- a-InGaZnO4 (cooling rate 270 K/ps), Zn atom (bonded to 4 O; 3.41 Å from the defect) at interstitial H (charge +1; as a hydroxyl; nearest metals Ga at 2.4 Å, Zn at 2.5 Å, Zn at 2.6 Å, In at 2.9 Å and Zn at 2.9 Å): r²SCAN (remark: such values missed their lab check; a learned potential made the glass; includes a lasting rearrangement of the glass) nuclear quadrupole coupling constant C_Q of ⁶⁷Zn -14.1 MHz, asymmetry parameter of the nuclear quadrupole interaction 0.78